Simulation summary

monoclinic Sb4 Se5 Te1 (space group Cm) was studied in r²SCAN+rVV10 (remark: doubtful: it includes the strain energy of another functional's geometry), where its mixing energy relative to Sb2Te3 and Sb2Se3 in the R-3m structure equals -2.323 meV/atom.